First-principles data

## TaWC2 [P4/mmm]
PW91 results
density of states within about 0.2 eV of the Fermi energy: 0.407 states/eV per atom
average band velocity magnitude at E_F: 8.244 10⁵ m/s

## ordered HfS1.5Se0.5, 2D sheet
PBE results
remark: without LO-TO splitting
highest-frequency Γ mode without LO–TO splitting: 311 cm⁻¹